{"compound": "ScNbSn", "space_group": "P4/nmm", "method": "DFT (r2SCAN)", "spontaneous magnetization [T]": 0.098, "degree of spin polarisation at the Fermi energy [%]": 29}
{"compound": "Y8ZnAl2", "space_group": "C2/m", "method": "DFT (r2SCAN)", "spontaneous magnetization [T]": 0.047, "degree of spin polarisation at the Fermi energy [%]": -4}
{"compound": "K3VCl7", "space_group": "Cm", "method": "r²SCAN+U+rVV10", "spontaneous magnetization [T]": 0.038}
{"compound": "Ti4V9", "space_group": "R-3m", "method": "DFT (r2SCAN)", "spontaneous magnetization [T]": 0.17, "degree of spin polarisation at the Fermi energy [%]": -26}
{"compound": "Sc5Mg4Rh", "space_group": "P4/mmm", "method": "DFT (r2SCAN)", "spontaneous magnetization [T]": 0.023, "degree of spin polarisation at the Fermi energy [%]": 6}
{"compound": "KMgTiBr6", "space_group": "Cc", "method": "r²SCAN+U+rVV10", "spontaneous magnetization [T]": 0.041}
{"compound": "Pb2EuI6", "space_group": "R-3m", "method": "r²SCAN+rVV10", "spontaneous magnetization [T]": 0.21}
{"compound": "RbHgPuCl6", "space_group": "P-31c", "method": "r²SCAN+U", "spontaneous magnetization [T]": 0.19}
{"compound": "Y2AgIn2", "space_group": "P4/mbm", "method": "DFT (r2SCAN)", "spontaneous magnetization [T]": 0.016, "degree of spin polarisation at the Fermi energy [%]": -8}
{"compound": "PdPt3Ag2", "space_group": "P-3m1", "method": "DFT (r2SCAN)", "spontaneous magnetization [T]": 0.077, "degree of spin polarisation at the Fermi energy [%]": -32}
{"compound": "RbSrCeCl6", "space_group": "P-31c", "method": "r²SCAN+U", "spontaneous magnetization [T]": 0.035}
{"compound": "Sr2EuTeO6", "space_group": "P21/c", "method": "DFT (r2SCAN)", "spontaneous magnetization [T]": 0.55, "degree of spin polarisation at the Fermi energy [%]": 93}
{"compound": "NaBa3NpO6", "space_group": "R-3c", "method": "DFT (r2SCAN)", "spontaneous magnetization [T]": 0.12}
{"compound": "elpasolite Cs2KGdCl6", "method": "r²SCAN+rVV10", "spontaneous magnetization [T]": 0.24}
{"compound": "La3Rh9P2", "space_group": "P-3m1", "method": "DFT (r2SCAN)", "spontaneous magnetization [T]": 0.050, "degree of spin polarisation at the Fermi energy [%]": -33}
{"compound": "La2Ni15Rh2", "space_group": "R-3m", "method": "DFT (r2SCAN)", "spontaneous magnetization [T]": 0.45, "degree of spin polarisation at the Fermi energy [%]": -64}
{"compound": "Fe4O5F3", "space_group": "P-1", "method": "r²SCAN+U", "spontaneous magnetization [T]": 0.36}
{"compound": "KNa2VBr6", "space_group": "R3", "method": "r²SCAN+U+rVV10", "spontaneous magnetization [T]": 0.078}
{"compound": "MgNbTeO6", "space_group": "P-31c", "method": "DFT (r2SCAN)", "spontaneous magnetization [T]": 0.11}
{"compound": "Ca3Cu2Ni(PO4)4", "space_group": "P21", "method": "r²SCAN+U", "spontaneous magnetization [T]": 0.073}
{"compound": "Fe2Pt", "space_group": "Fd-3m", "method": "DFT (r2SCAN)", "spontaneous magnetization [T]": 1.80, "degree of spin polarisation at the Fermi energy [%]": -49}
{"compound": "LiIn2CrBr6", "space_group": "P21/c", "method": "r²SCAN+U+rVV10", "spontaneous magnetization [T]": 0.13}
{"compound": "Ba3NbF10", "space_group": "Cmcm", "method": "DFT (r2SCAN)", "spontaneous magnetization [T]": 0.053}
{"compound": "Mn2GaV2Se8", "space_group": "Imm2", "method": "DFT (r2SCAN)", "spontaneous magnetization [T]": 0.45, "degree of spin polarisation at the Fermi energy [%]": 99}
{"compound": "Sc5Fe2Ag", "space_group": "I4/mcm", "method": "DFT (r2SCAN)", "spontaneous magnetization [T]": 0.10, "degree of spin polarisation at the Fermi energy [%]": -34}
{"compound": "Zr3CoIr", "space_group": "C2/m", "method": "DFT (r2SCAN)", "spontaneous magnetization [T]": 0.032, "degree of spin polarisation at the Fermi energy [%]": 8}
{"compound": "TlGa2NpBr6", "space_group": "P21/c", "method": "r²SCAN+U", "spontaneous magnetization [T]": 0.13}
{"compound": "Mn3CrTe8", "space_group": "R-3m", "method": "r²SCAN+rVV10", "spontaneous magnetization [T]": 0.42, "degree of spin polarisation at the Fermi energy [%]": 50}
{"compound": "Cs3NpO2Cl4", "space_group": "C2/c", "method": "r²SCAN+U", "spontaneous magnetization [T]": 0.071}
{"compound": "La3GaSi3", "space_group": "Imm2", "method": "DFT (r2SCAN)", "spontaneous magnetization [T]": 0.067, "degree of spin polarisation at the Fermi energy [%]": -6}
{"compound": "CsRb2CuCl5", "space_group": "Ibam", "method": "r²SCAN+rVV10", "spontaneous magnetization [T]": 0.043}
{"compound": "Eu6NpO12", "space_group": "R-3", "method": "DFT (r2SCAN)", "spontaneous magnetization [T]": 1.53}